Simulation summary

La4Ir3Cu (space group Pmm2), neutral Cu-on-Ir antisite (site 2 of 3), 32-atom cell by r²SCAN => avg. 1NN radial relaxation around the defect (+ outward, − inward) 0.042 Å, max. displacement of host atoms 0.127 Å
AgSn₂InTe₄ (space group P2/m), V_Ag[0] defect, 32 atoms/cell by r²SCAN => avg. 1NN radial relaxation around the defect (+ outward, − inward) 0.054 Å, max. displacement of host atoms 0.083 Å
AgTlSn₂Cl₆ (space group P1), Ag_Sn[0] defect (6-fold site), 30 atoms/cell by PBEsol => avg. 1NN radial relaxation around the defect (+ outward, − inward) -0.186 Å, max. displacement of host atoms 1.211 Å
Mg₃Y₃AgCuZn (space group P6̄), V_Y[0] defect, 27 atoms/cell by r²SCAN => avg. 1NN radial relaxation around the defect (+ outward, − inward) -0.043 Å, max. displacement of host atoms 0.275 Å
Sr₂In (space group I4/mmm), In_Sr[0] defect, 27 atoms/cell by r²SCAN => avg. 1NN radial relaxation around the defect (+ outward, − inward) -0.198 Å, max. displacement of host atoms 0.655 Å
ScZrPd₆ (space group P4/mmm), V_Zr[0] defect, 32 atoms/cell by r²SCAN => avg. 1NN radial relaxation around the defect (+ outward, − inward) -0.013 Å, max. displacement of host atoms 0.020 Å
ordered Ga₀.₅Al₀.₅As (space group Pm), V_As[0] defect (site 6 of 6), 48 atoms/cell by r²SCAN => avg. 1NN radial relaxation around the defect (+ outward, − inward) -0.200 Å, max. displacement of host atoms 0.591 Å
PtPd₂Te₃Se₃ (space group P3m1), V_Pd[0] defect (site 1 of 2), 36 atoms/cell by r²SCAN => avg. 1NN radial relaxation around the defect (+ outward, − inward) 0.079 Å, max. displacement of host atoms 0.248 Å
Ca₂CdI₆ (space group C2/m), V_Ca[0] defect, 27 atoms/cell by r2SCAN+D3(BJ) => avg. 1NN radial relaxation around the defect (+ outward, − inward) 0.017 Å, max. displacement of host atoms 0.848 Å
Ti₄CoPd (space group P4/mmm), V_Co[0] defect, 24 atoms/cell by r²SCAN => avg. 1NN radial relaxation around the defect (+ outward, − inward) -0.046 Å, max. displacement of host atoms 0.068 Å
ordered Hg₀.₂₅Zn₀.₇₅Se (space group P3m1), V_Se[0] defect (site 2 of 4), 32 atoms/cell by r²SCAN => avg. 1NN radial relaxation around the defect (+ outward, − inward) -0.220 Å, max. displacement of host atoms 2.026 Å
Ba6PtAu2P (space group R3), neutral Au vacancy (site 2 of 2), 40-atom cell by r²SCAN => avg. 1NN radial relaxation around the defect (+ outward, − inward) 0.059 Å, max. displacement of host atoms 0.123 Å
ordered In₀.₅Al₀.₅As₀.₂₅Sb₀.₇₅ (space group P4̄m2), Sb_In[0] defect, 32 atoms/cell by r²SCAN => avg. 1NN radial relaxation around the defect (+ outward, − inward) 0.135 Å, max. displacement of host atoms 0.157 Å
Pb₅SnS₅Se (space group Pm), V_Pb[0] defect (site 5 of 5), 24 atoms/cell by r²SCAN => avg. 1NN radial relaxation around the defect (+ outward, − inward) 0.057 Å, max. displacement of host atoms 0.183 Å
Hf4TaC5 (space group R-3m), neutral Ta-on-Hf antisite (site 1 of 2), 30-atom cell by r²SCAN => avg. 1NN radial relaxation around the defect (+ outward, − inward) -0.042 Å, max. displacement of host atoms 0.045 Å
Ti2Ir9Ni (space group P4/mmm), neutral Ir vacancy (site 3 of 4), 48-atom cell by r²SCAN => avg. 1NN radial relaxation around the defect (+ outward, − inward) -0.026 Å, max. displacement of host atoms 0.049 Å